Task: estimate the vdW-DF-cx result for Ta3W2N5 (#38).
Answer: mean density of states in a window of roughly ±0.4 eV centred on EF 0.349 states/eV per atom